A W_Bi center in monoclinic Ag₂SnBiTe₄ (P2/m) (substitution level 1/4) was studied in DFT-r2SCAN, where its lattice constant a equals 7.395 Å, its unit-cell edge length b equals 4.340 Å and its unit-cell parameter c equals 7.491 Å. CdTiTeO6 (P312) was studied in DFT-HSE06, where its lattice constant a equals 5.145 Å, its unit-cell parameter c equals 4.849 Å, its ρ equals 5.735 g/cm3, its average nearest-neighbour interatomic distance equals 1.969 Å and its minimum atomic pair distance r_min equals 1.916 Å. Within DFT-r2SCAN, tetragonal MoCuAl₄ (I4/mmm) is found to have a lattice constant a of 6.175 Å and a unit-cell parameter c of 5.510 Å. A P_C center (site 6 of 6) in monoclinic GeSiC₃ (Cm) (substitution level 1/18) was studied in DFT-r2SCAN, where its lattice constant a equals 10.59 Å, its unit-cell edge length b equals 2.883 Å, its unit-cell parameter c equals 7.750 Å, its average distance from the impurity site to the 3 nearest atoms equals 1.881 Å and its relative variation of the volume per atom equals 4.059 %.